- underdense amorphous InGaZnO4 of density 5.53 g/cm³, Ga atom (bonded to 5 O; 3.94 Å from the defect) at an O vacancy (charge 0; the missing O was bonded to 2 In and 1 Ga; nearest metals In at 1.5 Å, In at 2.0 Å, Ga at 2.9 Å, Ga at 3.2 Å and In at 3.2 Å): r²SCAN (remark: such values missed their lab check; a learned potential made the glass) NQCC C_Q for Ga-71 22.5 MHz, asymmetry parameter η of the electric field gradient tensor 0.83